Simulation summary

aqueous [GaF(OH)(H2O)4]⁺, octahedral, singlet
functional: B3LYP-D4/C-PCM with 12 explicit outer waters
average Ga–F bond length: 1.923 Å
mean gallium–oxygen distance for coordinated OH⁻: 1.906 Å
mean Ga–O(aqua) distance: 2.038 Å
H-bond count with outer waters (solute as donor): 9
number of solute–outer water hydrogen bonds with the solute as acceptor: 5